Simulation summary

Formula  Symmetry  Theory  Result
skutterudite Ge3Ir2Se3  -  r²SCAN  mean Bader charge (Ge) 0.70 e; mean Bader charge (Ir) -0.37 e; mean Bader charge (Se) -0.46 e
Ba2SeS  Pmmn  HSE06  calculated least direct gap 2.89 eV; calculated band gap with spin-orbit coupling 2.79 eV
Sc7Pd2Te2  Imm2  r²SCAN  net moment 0.06 μB/atom
Nb2PtSe6  C2/m  r2SCAN+rVV10  bulk modulus 42 GPa